PBE+D3 predicts that zinc silicon nitride in R3m, no. 160 has a mh* (harmonic average over directions) of 0.622 m_0.
mBJ gives Sn3SiO8 in R-3 (+2.4% biaxial strain in the (0001) plane, other dimensions held) (remark: doubtful) a mh* (harmonic average over directions) of 2.376 m_0.
GGA-PBEsol gives SnZr3O8 in Amm2, no. 38 a mh* (harmonic average over directions) of 1.570 m_0.
r2SCAN meta-GGA gives Ag3AsSe3 in R3c a mh* (harmonic average over directions) of 0.468 m_0.
GGA-PBE predicts that ordered Ba0.5Sr0.5TiO3 in P4/mmm, no. 123 (under uniaxial strain of -1.5% in the [001] direction) (remark: doubtful) has a mh* (harmonic average over directions) of 1.176 m_0.
GGA-PBEsol predicts that ordered Cs0.5Rb2.5AuGe4 in Pmm2, no. 25 (ε_biax = -2.4% in the (001) plane) has a mh* (harmonic average over directions) of 0.459 m_0, an energy difference ΔE with respect to the unstrained lattice of 5.221 meV per atom and an average in-plane stress (σxx + σyy)/2 (tensile > 0) of -1.039 GPa.
GGA-PBE gives ordered Li4Sr0.5Ca0.5B2O6 in P2/m, no. 10 (shear strain of +3% between the [001] and [010] directions) a mh* (harmonic average over directions) of 5.834 m_0, an energy difference ΔE with respect to the unstrained lattice of 0.825 meV per atom and a shear stress of 0.828 GPa.
DFT-LDA gives Na2H2OTe in Pm, no. 6 a mh* (harmonic average over directions) of 0.665 m_0.
GGA-PBE gives Lu2ScAlO6 in I4/m (at 16 GPa) (remark: doubtful) a mh* (harmonic average over directions) of 1.286 m_0.
GGA-PBE predicts that Ca2HfSnO6 in Fm-3m, no. 225 (keeping the Sr2HfSnO6 lattice) has a mh* (harmonic average over directions) of 1.293 m_0.
mBJ gives GaAl7N8 in P3m1 a mh* (harmonic average over directions) of 0.875 m_0.
WC predicts that Ca2PCl in P3m1 (remark: doubtful) has a mh* (harmonic average over directions) of 1.186 m_0.
mBJ gives ScCu3Se3 in R-3 (at 10 GPa) a mh* (harmonic average over directions) of 0.385 m_0.
AM05 predicts that GeTiO4 in P312 (+1% biaxial strain in the (0001) plane) (remark: doubtful) has a mh* (harmonic average over directions) of 2.371 m_0.
GGA-PBE predicts that ordered In0.5Al1.5O3 in R3, no. 146 (+2.4% (0001) biaxial strain, out-of-plane dimension fixed) (remark: doubtful) has a mh* (harmonic average over directions) of 2.857 m_0.
rev-vdW-DF2 gives MgSn3O4 in Pmm2, no. 25 (at 4.5 gigapascals) (remark: doubtful: the gap is so narrow that the bands may be inverted) a mh* (harmonic average over directions) of 0.543 m_0.
r2SCAN meta-GGA predicts that YSiGeNbO8 in I-4m2, no. 119 has a mh* (harmonic average over directions) of 3.131 m_0.
r2SCAN+rVV10 predicts that ordered Sn0.5Ge0.5O in P4mm, no. 99 has a mh* (harmonic average over directions) of 1.076 m_0.
GGA-PBEsol gives Zn5Se2Te3 in R3m a mh* (harmonic average over directions) of 0.191 m_0.
DFT-LDA gives Sr2PbHfO6 in Fm-3m, no. 225 (remark: doubtful) a mh* (harmonic average over directions) of 1.194 m_0.
PBE+D3(BJ) predicts that ordered Ba2ZnAs0.5P0.5Bi in Cm, no. 8 (ε_biax = +1.5% in the (001) plane) (remark: doubtful) has a mh* (harmonic average over directions) of 0.221 m_0.
GGA-PBEsol gives LuGaO3 in C2/m, no. 12 (remark: doubtful) a mh* (harmonic average over directions) of 1.443 m_0.
GGA-PBEsol predicts that ordered Mg0.25Zn0.75O in Cc, no. 9 (ε_biax = -1% in the (001) plane) has a mh* (harmonic average over directions) of 0.681 m_0, an energy difference ΔE with respect to the unstrained lattice of 1.391 meV per atom and an average in-plane stress (σxx + σyy)/2 (tensile > 0) of -1.745 GPa.
DFT-LDA predicts that ordered W0.5Mo0.5Se1.5Te0.5 in P3m1, no. 156 (ε_biax = -2.4% in the (0001) plane) has a mh* (harmonic average over directions) of 1.964 m_0.